Calculated properties

r2SCAN+rVV10 run on LiBiTe2 (P63mc) finished: net magnetization = 0.0 μB/atom
optB86b-vdW run on Rb2PdS3 (P21/m) finished: net magnetization = 0.0 μB/atom
r2SCAN+U run on MnFeSbO6 (P312) finished: net magnetization = 0.0 μB/atom
r2SCAN+U run on Bi2CoFeO6 (Cm) finished: net magnetization = 0.0 μB/atom
r2SCAN+D4 run on C4H4O4Br2 (C2/c) finished: net magnetization = 0.0 μB/atom
r²SCAN run on Y2PS (R-3m) finished: net magnetization = 0.0 μB/atom
r²SCAN run on Na2Mn2OS2 (I4/mmm) finished: net magnetization = 0.0 μB/atom
r2SCAN+rVV10 run on Ta3BN (Cmcm) finished: net magnetization = 0.0 μB/atom
r²SCAN run on La4Si2Bi (I4/mmm) finished: net magnetization = 0.1 μB/atom
r2SCAN0 run on Rb3YCl6 (R-3) finished: net magnetization = 0.0 μB/atom
r²SCAN run on LiLuOF2 (P21/m) finished: net magnetization = 0.0 μB/atom
r²SCAN run on Ba2CuO2I2 (I4/mmm) finished: net magnetization = 0.0 μB/atom
GGA-PBE run on K4AuInSn3 (Cc) finished: net magnetization = 0.0 μB/atom
r2SCAN+U run on FeF4 (Fdd2) finished: net magnetization = 0.0 μB/atom
r²SCAN run on ZnAl2Te4 (Cmc21) finished: net magnetization = 0.0 μB/atom
GGA-PBE run on EuRe4B4 (P42/n) finished: net magnetization = 0.0 μB/atom